First-principles data

Task: estimate the band alignment (HSE06, as a correction to r2SCAN+rVV10) result for the (11-1) surface of Sr2NdRuO6 (C2/m) (remark: from the mean of two faces 0.7 eV apart; about 1.4 eV more on a face of like energy; 4f levels left out).
Answer: hole barrier height Φh from InP (HSE06, most stable facet) -0.59 eV